Within DFT (PBEsol), Ga2AlAs3 [Cm] is found to have an average electron effective mass of 0.05 m0.
Li6F5Br [P2/m] (at 2 GPa) was studied in DFT-LDA, where its average electron effective mass equals 0.75 m0.
ordered Sc0.8In0.2N [R-3m] ((0001) plane strained biaxially by +1%) was studied in DFT-LDA, where its average electron effective mass equals 0.37 m0.
Within DFT (PBEsol), karrooite (magnesium dititanate) ((100) plane strained biaxially by +1%) (remark: doubtful) is found to have an average electron effective mass of 1.83 m0.
Within DFT (PBE), Sc2InBN4 [P2/m] is found to have an average electron effective mass of 0.35 m0.
Within DFT (PBEsol), KBiHf2O6 [Amm2] is found to have an average electron effective mass of 1.07 m0.
Within r2SCAN meta-GGA, Li2AsPS6 [Cm] ((100) plane strained biaxially by +2%) is found to have an average electron effective mass of 2.22 m0.
Within DFT (PBE), ordered Sn0.5Si0.5O2 [P-3m1] is found to have an average electron effective mass of 0.43 m0.
ordered Ga0.5Al0.5N [P3m1] (+2% [0001] uniaxial strain) was studied in PBE+D3(BJ), where its average electron effective mass equals 0.24 m0.
Cd4ZnSe5 [I-4m2] (+1.6% uniaxial strain along [001]) was studied in r2SCAN meta-GGA, where its average electron effective mass equals 0.10 m0.
thallium monoiodide (TlI) [Fm-3m] was studied in r2SCAN meta-GGA, where its average electron effective mass equals 0.31 m0.
lutetium orthotantalate (LuTaO4) [P2/c] (+1.5% [100] uniaxial strain) was studied in DFT (PBE) (remark: doubtful), where its average electron effective mass equals 1.73 m0.
Sc2GeSiO7 [Cm] ((001) plane strained biaxially by -0.8%) was studied in r²SCAN+rVV10, where its average electron effective mass equals 2.19 m0.
Within DFT-LDA, Si2CGe [I-42d] is found to have an average electron effective mass of 0.24 m0.
Within DFT (PBE), wurtzite AlN [P63mc] (+1% biaxial strain in the (10-10) plane, other dimensions held) is found to have an average electron effective mass of 0.29 m0.
Within optB88-vdW, wurtzite-derived zinc silicon nitride (+1% [100] uniaxial strain) is found to have an average electron effective mass of 0.33 m0.
Within GFN1-xTB (tight binding), B2NP [Amm2] is found to have an average electron effective mass of 0.56 m0.
Within revTPSS, Sr2SbNbO6 [I4/m] is found to have an average electron effective mass of 0.46 m0.
Within PBE+D3, Ge2CO2 [I-4m2] is found to have an average electron effective mass of 0.28 m0.
Li3PS2Se2 [Fmm2] (-3% [001] uniaxial strain) was studied in DFT (PBE), where its average electron effective mass equals 0.62 m0.
ordered PbHf0.5Zr0.5O3 [Fm-3m] was studied in DFT-LDA, where its average electron effective mass equals 0.27 m0.
Sc2In2GaN5 [R3m] (+1% biaxial strain in the (0001) plane) was studied in revPBE, where its average electron effective mass equals 0.37 m0.
Within DFT (PBEsol), BaAg2O2 [I41/amd] ((110) plane strained biaxially by +1%) (remark: doubtful: the differences between the cells may be largely numerical noise or rounding) is found to have an average electron effective mass of 0.96 m0.
ordered GaSe0.5S0.5 [R3m] was studied in LDA (VWN), where its average electron effective mass equals 0.13 m0.
Within WC, thenardite (disodium sulfate) [Fddd] is found to have an average electron effective mass of 0.51 m0.
Within DFT (PBE), InLi7O4 [C2/m] is found to have an average electron effective mass of 0.66 m0.
titanium orthosilicate (TiSiO4) [P2] (+3.6% (001) biaxial strain, out-of-plane dimension fixed) was studied in revTPSS (remark: doubtful), where its average electron effective mass equals 7.00 m0.
Within PBE+D3(BJ), ZrPtS4 [P2/c] (at 1 gigapascals) is found to have an average electron effective mass of 1.09 m0.
Within GLLB-SC, ordered Sn0.5Ge0.5Se [Pmn21] (remark: doubtful) is found to have an average electron effective mass of 0.24 m0.
Within DFT-LDA, AlBN2 [P3m1] (remark: doubtful) is found to have an average electron effective mass of 0.77 m0.
Within DFT (PBEsol), InGaO3 [Cm] (-0.75% [010] uniaxial strain) is found to have an average electron effective mass of 0.19 m0.
Within GFN1-xTB (tight binding), a sheet of ZrSSe (+1% biaxial strain in its plane) is found to have an average electron effective mass of 1.15 m0.